## CsCuSe (Cmcm)
r2SCAN meta-GGA results
lowest optical phonon at the zone centre (negative if imaginary): 22.42 cm⁻¹

## ordered Sn₀.₅Ge₀.₅Se₀.₂₅Te₀.₇₅ (Cmmm)
DFT-LDA results
remark: doubtful: it includes the strain energy of another functional's geometry
energy of formation: -0.17 eV/atom

## Ca₂H₂O₃ (P3̄m1), uniaxially strained by -1.6% along [112̄0]
DFT-LDA results
calculated smallest direct gap: 3.850 eV

## V9Ir (C2/m)
SG4 results
volume: 13.0 Å³/atom